Compound	Symmetry	Functional	Remark	Enthalpy of formation [eV/atom]
Al2SeS	R3m	PBE+D3	-	-0.85
Ge7S2Se5	C2/m	PET-MAD-S 1.6 (machine-learned potential)	-	-0.14
Ba3Sr3Ge2S2	P-4m2	PBEsol	-	-0.85
indium gallium aluminum nitride (InGa5Al2N8)	Cm	PBE+D3(BJ)	doubtful: it includes the strain energy of another functional's geometry	-0.64